Computed values

Compound; Space group; Theory; Formation energy [eV/atom]; experimental value
chalcopyrite zinc germanium arsenide; -; r2SCAN+rVV10; -0.22; formation enthalpy = -73.2 kJ/mol
BiIn7Sb2Te6; C2; HSE; -0.34; -
Na2MgSi; No. 194; r2SCAN+rVV10; -0.09; -
LiAg2SbSeS3; No. 7; r²SCAN; -0.44; -
ZnAl4P4S; No. 160; HSE; -0.78; -
ZrTeSe2; P21/m; r2SCAN+rVV10; -1.13; -
LiMg2Ag; Fm-3m; r²SCAN; -0.19; -
TlBiO2; No. 99; rev-vdW-DF2; -1.02; -
Ba2Ge4Te3Se7; No. 9; r2SCAN+rVV10; -0.76; -
ScMn3Co4Sb4; P-43m; r²SCAN; -0.28; -
Ti6MnFe14Si7; No. 146; r²SCAN; -0.45; -
Ba3Ni2O6; No. 167; r2SCAN+U; -2.09; -
SrHg3Ti4O12; Im-3; r²SCAN; -2.44; -
Ra2U2O7; No. 74; r2SCAN+U; -3.47; -
β-Ca3Al2N4; -; HSE; -1.16; -
SiN; Pbca; r2SCANh; -0.98; -
Fe2Zn; Immm; r²SCAN; 0.05; -
Sc7SiS5; No. 63; r²SCAN; -1.78; -
AcVO4; No. 88; r²SCAN; -3.30; -
KBaTiTaO6; No. 160; r²SCAN; -3.16; -
Nb5Mo3; No. 229; r²SCAN; -0.09; -
Sb4BO6(BO3); P21; HSE; -1.66; -
PtIn; No. 221; r2SCAN+rVV10; -0.48; -
SbF; R-3m; vdW-DF-cx; -1.32; -